Calculated properties

[r²SCAN+rVV10] PrBr3 in P63/m: average on-site force constant of Pr = 110 N/m, average on-site force constant of Br = 67 N/m
[DFT (r2SCAN)] Sc2CO in R-3m: average on-site force constant of Sc = 213 N/m, average on-site force constant of C = 217 N/m, average on-site force constant of O = 118 N/m
[r²SCAN+U] MnFeSi2O6 in C2/c: average on-site force constant of Mn = 141 N/m, average on-site force constant of Fe = 182 N/m, average on-site force constant of Si = 723 N/m, average on-site force constant of O = 319 N/m
[DFT (r2SCAN)] double perovskite LiBa2ReO6 in Fm-3m: average on-site force constant of Li = 33 N/m, average on-site force constant of Ba = 102 N/m, average on-site force constant of Re = 738 N/m, average on-site force constant of O = 201 N/m
[r²SCAN+U] Ba2La2NiTe2O12 in R-3: average on-site force constant of Ba = 101 N/m, average on-site force constant of La = 178 N/m, average on-site force constant of Ni = 163 N/m, average on-site force constant of Te = 743 N/m, average on-site force constant of O = 193 N/m
[DFT (r2SCAN)] FeTeS in Pmn21: average on-site force constant of Fe = 222 N/m, average on-site force constant of Te = 211 N/m, average on-site force constant of S = 166 N/m
[r²SCAN+U] Rb2NaMoF6 in Fm-3m: average on-site force constant of Rb = 34 N/m, average on-site force constant of Na = 74 N/m, average on-site force constant of Mo = 466 N/m, average on-site force constant of F = 98 N/m
[DFT (r2SCAN)] Hf2TiO6 in P42/mnm: average on-site force constant of Hf = 338 N/m, average on-site force constant of Ti = 287 N/m, average on-site force constant of O = 209 N/m